Simulation summary

* HfCaO2F2 in R3m, (11-20) face, t_film = 7.4 Å: DFT-PBE conduction band minimum below the vacuum level 1.5 eV
* InSe in R3m, sheet, 1L: PBEsol+D3 calculated direct gap E_g,dir 1.669 eV; vs experiment: bulk InSe (rhombohedral, R3m): smallest direct gap 1.35 eV
* MoNb2TiSi8 in C222, indium substitutional on silicon (next to 1 Mo, 3 Nb, 9 Si and 1 Ti), 1 in every 16 substituted: DFT (r2SCAN) unit cell dimension a 8.404 Å, lattice parameter b 8.675 Å, cell parameter along the c axis 4.791 Å, average distance from the impurity site to the 14 nearest atoms 2.898 Å, atomic volume change ΔΩ/Ω_0 2.812 %
* MgHg2 in I4/mmm: DFT-PBE unit cell dimension a 3.907 Å, cell parameter along the c axis 8.952 Å; vs experiment: a = 3.838, c = 8.799 Å (MoSi2 type)
* In2AsSb in P3m1, neutral Sb vacancy, under +1% of biaxial strain in the (0001) plane, 36-atom cell, from the pure elements: revPBE (remark: doubtful: it includes the strain energy of another functional's geometry) defect formation energy 1.6 eV
* Hf2Ti2NbC4N in Imm2: DFT (r2SCAN) N(E) within ~0.4 eV of E_F 0.234 states/eV per atom, ΔE_mix vs. Imm2 Hf2Ti2NbN5 and Imm2 Hf2Ti2NbC5 -42.69 meV per atom
* Sb2S3 in C2/m, sheet, 1L: HSE06@PBE ionization energy 6.5 eV
* rutile MoO2 in P42/mnm, (001) face, t_film = 7.9 Å: DFT-PBEsol WF 4.0 eV; vs experiment: MoO2 (P21/c): work function 5.9 eV (photoemission spectroscopy)